Computed values

When the elementary step *HF → *F + *H on Ru(0001) is calculated with RPBE//rev-vdW-DF2, the Ea from the adsorbed reactant is 0.48 eV and the apparent activation energy relative to the gas-phase reactant is 0.52 eV.
When the elementary step CCCCHO* + * → CCCCO* + H* on Mo(110) is calculated with rev-vdW-DF2 (remark: this method missed its lab check), the Ea from the adsorbed reactant is 1.24 eV.